Calculations on tetragonal Pb$_{5}$Ge$_{3}$O$_{8}$ in I4mm, no. 107 with mBJ yield an onset of strong absorption (10 per μm) of 3.091 eV, a reflectance at 589 nm of 20.68 %, a refractive index at 589 nm of 2.667, an extinction coefficient at 589 nm of 0.032, a refractive index at 193 nm of 1.664 and an extinction coefficient at 193 nm of 1.530. With SCAN0, we obtain for trigonal ordered Cs$_{0.5}$K$_{0.5}$GeSb in P3m1, no. 156 an onset of strong absorption (10 per μm) of 2.323 eV, a reflectance at 589 nm of 32.36 %, a refractive index at 589 nm of 3.627, an extinction coefficient at 589 nm of 0.203, a refractive index at 193 nm of 1.231 and an extinction coefficient at 193 nm of 2.363. Calculations on Rb4Te3Se in Pm (on the lattice of Cs4Te3Se) with Hartree-Fock yield an onset of strong absorption (10 per μm) of 7.604 eV, a reflectance at 589 nm of 6.309 %, a refractive index at 589 nm of 1.671, an extinction coefficient at 589 nm of 0.000, a refractive index at 193 nm of 1.919 and an extinction coefficient at 193 nm of 0.000. Calculations on normal spinel MgAl$_{2}$O$_{4}$ with DSH (remark: doubtful: the k-mesh, or the interpolation on it, may be too coarse) yield an onset of strong absorption (10 per μm) of 9.191 eV. Calculations on tetragonal NaNbWO$_{6}$ in P$\bar{4}$2$_{1}$m, no. 113 with GW (G0W0@r²SCAN) yield an onset of strong absorption (10 per μm) of 4.617 eV, a reflectance at 589 nm of 14.45 %, a refractive index at 589 nm of 2.226, an extinction coefficient at 589 nm of 0.000, a refractive index at 193 nm of 2.235 and an extinction coefficient at 193 nm of 1.645. Calculations on monoclinic SO$_{3}$ in P2$_{1}$/c, no. 14 ((001)-plane biaxial strain: +3%, cell clamped out of plane) with r²SCAN+D3(BJ) yield an onset of strong absorption (10 per μm) of 6.981 eV, a reflectance at 589 nm of 6.281 %, a refractive index at 589 nm of 1.669, an extinction coefficient at 589 nm of 0.000, a refractive index at 193 nm of 2.006 and an extinction coefficient at 193 nm of 0.004. With HSEsol, we obtain for monoclinic NaO$_{2}$I in C2/c, no. 15 an onset of strong absorption (10 per μm) of 2.836 eV, a reflectance at 589 nm of 18.00 %, a refractive index at 589 nm of 2.472, an extinction coefficient at 589 nm of 0.056, a refractive index at 193 nm of 1.804 and an extinction coefficient at 193 nm of 0.970. Calculations on tetragonal AgBGeSe$_{4}$ in I$\bar{4}$, no. 82 with PBEsol yield an onset of strong absorption (10 per μm) of 1.683 eV, a reflectance at 589 nm of 39.32 %, a refractive index at 589 nm of 3.823, an extinction coefficient at 589 nm of 1.392, a refractive index at 193 nm of 1.744 and an extinction coefficient at 193 nm of 1.908.